Calculated properties

Compound; Case; Functional; Remark; Result
gaseous Fe(C4H6)(CO)2; name: (butadiene)dicarbonyliron; G0W0@ωB97X-D3(BJ)//ωB97X-D3(BJ); "not checked against measurements; a ground state's spin is unsure"; "ionisation energy of occupied level 19, counted from the highest, degenerate levels grouped 15.8 eV; ionisation energy of occupied level 20, counted from the highest, degenerate levels grouped 15.9 eV; ionisation energy of occupied level 21, counted from the highest, degenerate levels grouped 16.9 eV; ionisation energy of occupied level 22, counted from the highest, degenerate levels grouped 17.8 eV; ionisation energy of occupied level 23, counted from the highest, degenerate levels grouped 19.0 eV; ionisation energy of occupied level 24, counted from the highest, degenerate levels grouped 20.5 eV"
gaseous Co(CO)2(NO); name: dicarbonyl(nitrosyl)cobalt; G0W0@ωB97X-D3(BJ)//ωB97X-D3(BJ); "not checked against measurements; spin-contaminated"; "ionisation energy of occupied level 19, counted from the highest, degenerate levels grouped 19.5 eV; ionisation energy of occupied level 20, counted from the highest, degenerate levels grouped 20.6 eV; ionisation energy of occupied level 21, counted from the highest, degenerate levels grouped 22.3 eV; ionisation energy of occupied level 22, counted from the highest, degenerate levels grouped 34.6 eV; ionisation energy of occupied level 23, counted from the highest, degenerate levels grouped 35.5 eV"
gaseous Ir(acac)3; name: tris(acetylacetonato)iridium; G0W0@ωB97X-D3(BJ)//ωB97X-D3(BJ); not checked against measurements; "ionisation energy of occupied level 19, counted from the highest, degenerate levels grouped 15.9 eV; ionisation energy of occupied level 20, counted from the highest, degenerate levels grouped 16.4 eV; ionisation energy of occupied level 21, counted from the highest, degenerate levels grouped 17.3 eV; ionisation energy of occupied level 22, counted from the highest, degenerate levels grouped 18.2 eV; ionisation energy of occupied level 23, counted from the highest, degenerate levels grouped 19.1 eV; ionisation energy of occupied level 24, counted from the highest, degenerate levels grouped 22.3 eV"
gaseous LaH(NEtMe)2; name: bis(ethylmethylamido)hydridolanthanum; G0W0@ωB97X-D3(BJ)//ωB97X-D3(BJ); not checked against measurements; "ionisation energy of occupied level 19, counted from the highest, degenerate levels grouped 24.6 eV; ionisation energy of occupied level 20, counted from the highest, degenerate levels grouped 24.8 eV; ionisation energy of occupied level 21, counted from the highest, degenerate levels grouped 26.9 eV; ionisation energy of occupied level 22, counted from the highest, degenerate levels grouped 27.2 eV"
gaseous IrCp(NH3); name: ammine(cyclopentadienyl)iridium; G0W0@ωB97X-D3(BJ)//ωB97X-D3(BJ); not checked against measurements; "ionisation energy of occupied level 19, counted from the highest, degenerate levels grouped 26.4 eV; ionisation energy of occupied level 20, counted from the highest, degenerate levels grouped 29.2 eV"
gaseous WF5(NEt2); name: (diethylamido)pentafluorotungsten; G0W0@ωB97X-D3(BJ)//ωB97X-D3(BJ); not checked against measurements; "ionisation energy of occupied level 19, counted from the highest, degenerate levels grouped 17.6 eV; ionisation energy of occupied level 20, counted from the highest, degenerate levels grouped 17.9 eV; ionisation energy of occupied level 21, counted from the highest, degenerate levels grouped 18.1 eV; ionisation energy of occupied level 22, counted from the highest, degenerate levels grouped 20.1 eV; ionisation energy of occupied level 23, counted from the highest, degenerate levels grouped 21.8 eV; ionisation energy of occupied level 24, counted from the highest, degenerate levels grouped 23.8 eV"
gaseous Ru(acac)(cod); name: (acetylacetonato)(1,5-cyclooctadiene)ruthenium; G0W0@ωB97X-D3(BJ)//ωB97X-D3(BJ); not checked against measurements; "ionisation energy of occupied level 19, counted from the highest, degenerate levels grouped 12.5 eV; ionisation energy of occupied level 20, counted from the highest, degenerate levels grouped 12.9 eV; ionisation energy of occupied level 21, counted from the highest, degenerate levels grouped 13.4 eV; ionisation energy of occupied level 22, counted from the highest, degenerate levels grouped 13.5 eV; ionisation energy of occupied level 23, counted from the highest, degenerate levels grouped 13.9 eV; ionisation energy of occupied level 24, counted from the highest, degenerate levels grouped 14.2 eV"
gaseous Pt(OAc)2; name: bis(acetato)platinum; G0W0@ωB97X-D3(BJ)//ωB97X-D3(BJ); not checked against measurements; "ionisation energy of occupied level 19, counted from the highest, degenerate levels grouped 24.7 eV; ionisation energy of occupied level 20, counted from the highest, degenerate levels grouped 30.6 eV; ionisation energy of occupied level 21, counted from the highest, degenerate levels grouped 33.9 eV"
gaseous RhCp(OH2); name: aqua(cyclopentadienyl)rhodium; G0W0@ωB97X-D3(BJ)//ωB97X-D3(BJ); not checked against measurements; ionisation energy of occupied level 19, counted from the highest, degenerate levels grouped 33.7 eV
gaseous NiF(dmamp); name: (1-dimethylamino-2-methyl-2-propoxo)fluoronickel; G0W0@ωB97X-D3(BJ)//ωB97X-D3(BJ); not checked against measurements; "ionisation energy of occupied level 19, counted from the highest, degenerate levels grouped 13.1 eV; ionisation energy of occupied level 20, counted from the highest, degenerate levels grouped 13.2 eV; ionisation energy of occupied level 21, counted from the highest, degenerate levels grouped 13.2 eV; ionisation energy of occupied level 22, counted from the highest, degenerate levels grouped 13.7 eV; ionisation energy of occupied level 23, counted from the highest, degenerate levels grouped 13.8 eV; ionisation energy of occupied level 24, counted from the highest, degenerate levels grouped 13.9 eV"
gaseous FeCpEt(CO)2; name: dicarbonyl(cyclopentadienyl)(ethyl)iron; G0W0@ωB97X-D3(BJ)//ωB97X-D3(BJ); not checked against measurements; "ionisation energy of occupied level 19, counted from the highest, degenerate levels grouped 18.5 eV; ionisation energy of occupied level 20, counted from the highest, degenerate levels grouped 18.7 eV; ionisation energy of occupied level 21, counted from the highest, degenerate levels grouped 19.5 eV; ionisation energy of occupied level 22, counted from the highest, degenerate levels grouped 23.1 eV; ionisation energy of occupied level 23, counted from the highest, degenerate levels grouped 27.6 eV; ionisation energy of occupied level 24, counted from the highest, degenerate levels grouped 34.3 eV"